Formula	Space group	Method	Remark	Magnetic moment [μB/atom]
K2V2Br5Cl	Amm2	PBEsol	not the ground state	0.60
zirconium chromium nitride Zr₂CrN	R-3m, #166	r²SCAN-L	-	0.91
FeIr2Rh2	Cm	HSE06	not the ground state	0.84
cobalt zinc gallium germanide Co₆ZnGaGe₄	P6/mmm, #191	HSE12s	doubtful: the cell isn't fully relaxed	0.96